Simulation summary

We ran PBEsol on the (010) surface of Hf2ZrCN2 (Imm2) (6.8 Å film) and found that its γ_surf is 1.75 J/m². We ran PBE on a BeAgGaS₃(100) slab (#2) (14.6 Å slab) (remark: doubtful: it includes the strain energy of another functional's geometry) and found that its γ_surf is 0.60 J/m². When Cl substituting for O (Cl(O)) (next to 1 Ga and 2 Sn) in Ga₄SnO₈ (#12) (12.5% Cl substitution) is calculated with PBEsol, the a-axis lattice constant is 12.46 Å, the unit cell dimension b is 3.115 Å, the unit cell dimension c is 10.48 Å, the mean distance between the dopant and its 3 nearest neighbours is 2.743 Å and the relative change in volume per atom is 7.434 %. We ran PBEsol on an atomically thin sheet of ReSSe (#164) (number of layers: 4) and found that its N(E) within ~0.2 eV of EF is 0.590 states/eV per atom. We ran SCAN on an ordered Hf₀.₅Zr₀.₅O₂(010) slab (#7) (15.1 Å slab) (remark: doubtful: it includes the strain energy of another functional's geometry) and found that its γ_surf is 2.07 J/m². We ran EAM (force field) on the (11-20) surface of FeCo2Ni4 (R-3m) (6.1 Å film) and found that its γ_surf is 2.08 J/m². We ran r²SCAN+rVV10 on Al substituting for Ga (Al(Ga)) in 2H-gallium(III) arsenide (1 out of 24) (remark: doubtful: it includes the strain energy of another functional's geometry) and found that its substitution energy E_sub is -0.33 eV. We ran SevenNet-l3i5 (machine-learned potential) on Hf substituting for Sc in ScCuSi (P31m) (1 in 9) and found that its substitution energy E_sub is 0.17 eV. We ran PBE on a PdZnAl₄(100) slab (#97) (12.4 Å slab) and found that its avg. NN distance rNN is 2.568 Å, its slab thickness d between the centres of the outermost atoms is 10.62 Å and its closest atom–atom distance is 2.511 Å. We ran PBEsol on Au substituting for Zn (Au(Zn)) in cubic Laves phase HfZn₂ (1 out of 16) (remark: doubtful: it includes the strain energy of another functional's geometry) and found that its substitution energy E_sub is -0.29 eV. When a wurtzite indium(III) nitride(11-20) slab (#186) (9.0 Å slab) is calculated with PBE, the avg. NN distance rNN is 2.139 Å, the slab thickness d between the centres of the outermost atoms is 7.248 Å and the closest atom–atom distance is 2.083 Å. We ran PBEsol on PdSeS (#14) and found that its closest atom–atom distance is 2.082 Å.